At the PBEsol with the coupling to phonons level, NaTl$_3$ [Pm$\bar{3}$m] shows a Sommerfeld coefficient γ of 12.16 mJ/(mol K²).
At the PBEsol with the coupling to phonons level, ThCr2Si2-type As$_2$BaRh$_2$ [I4/mmm] shows a Sommerfeld coefficient γ of 10.74 mJ/(mol K²).
At the PBEsol with the coupling to phonons level, Ti6PtGe [Pm-3] shows a Sommerfeld coefficient γ of 35.22 mJ/(mol K²).